First-principles data

RbK2AlF6 (P21/c)
functional: r2SCAN meta-GGA
electron effective mass: 0.55 m_e